Simulation summary

reaction Rh(hfac)(CO)2* → Rh(hfac)(CO)* + CO* on Rh(111) precovered with 0.6 hfac per nm², 1.57 nm² cell, hfac: hexafluoroacetylacetonate
functional: optB88-vdW//rev-vdW-DF2
remark: the same calculation in rev-vdW-DF2 missed its lab check on clean surfaces' barriers
activation energy (E$_a$) relative to the adsorbed reactant state: 0.38 eV
saddle-point energy with respect to the gaseous reactant: -2.96 eV
TS energy shift, covered minus clean surface, gas-referenced: 0.08 eV

corundum (Al$_2$O$_3$), Ta interstitial (Ta$_{i}$), N↑ − N↓ equivalent to 0 μB at q = +3 and 1 μB at q = +2, higher-lying local minimum at q = +2
functional: r2SCAN meta-GGA
remark: one charge is never the lowest (negative U); it has rearranged away from the named sites; from an extrapolated curve; such barriers missed their lab check, and real ones can be far lower
classical barrier for electron capture at charge state +3 (configuration-coordinate diagram): 0.45 eV

Mo$_3$Al (No. 223), Na substituting for Mo (Na$_{Mo}$)
functional: optB86b-vdW on r2SCAN geometries
remark: not checked against measurements
defect formation energy of dissolved Na, chemical potentials fixed by bulk Na and bulk Mo: 3.74 eV

TiSi$_2$ (No. 70), random substitution of titanium by cobalt, c = 2.9/100 per lattice site, or 9% relative to Ti sites only, static ions, directional average
functional: r2SCAN + Kubo-Greenwood on PBEsol geometries
residual (zero-temperature) resistivity: 113 uOhm cm
ρ$_{res}$/c (c = defect concentration): 40 μΩ cm per % of sites